According to ωB97M-V/SMD//B3LYP-D4 with no outer waters, [Ru(C₃H₄N₂)(H₂O)₅]³⁺(aq) (octahedral, doublet, ligand bound by 1 ring N, protonated at ring N; ligand, in any protonation state: imidazole) has a Wiberg bond order from Ru to the ligand's ring N of 0.57, a lowest Wiberg bond order from Ru to water of 0.32 and a highest Wiberg bond order from Ru to water of 0.40.